First-principles data

Formula  Symmetry  System  Theory  Remark  Defect formation enthalpy ΔHf [eV]
Ca2PtAuN  No. 123  neutral Pt-on-Au antisite (Pt(Au)), 30-atom supercell, referenced to the pure elements  rev-vdW-DF2  doubtful: it includes the strain energy of another functional's geometry  0.09
Ti2AlSn  P4/mmm  neutral C interstitial, 32-atom cell, from the pure elements  HSE  doubtful: it includes the strain energy of another functional's geometry  -0.40
CaGa2SiN4  I-42m  neutral Si vacancy, 32-atom cell, from the pure elements  MACE-MPA-0 (machine-learned potential)  -  9.93
ordered InTe0.5Se0.5  No. 156  neutral Se-site vacancy (V(Se)) (site 2 of 2), 32-atom supercell, referenced to the pure elements  PET-MAD-S 1.6+D3(BJ) (machine-learned potential)  -  3.07
Ga5AlPSb5  No. 1  neutral Li interstitial (Li(i)), 24-atom supercell, referenced to the pure elements  LDA  doubtful: it includes the strain energy of another functional's geometry  -0.47
Co13Ni3  No. 38  neutral Co-site vacancy (V(Co)) (site 4 of 7), 32-atom supercell, Ni-rich conditions  vdW-DF2  doubtful: it includes the strain energy of another functional's geometry  0.90
GaAl7P7As  Cm  neutral H interstitial, 32-atom cell, from the pure elements  GGA-PBEsol  -  1.59
Ti3Ta2NbRu6  P-3m1  neutral Ta-on-Ru antisite (next to 4 Ta and 4 Ti), 36-atom cell, from the pure elements  OFR2  doubtful: it includes the strain energy of another functional's geometry  0.22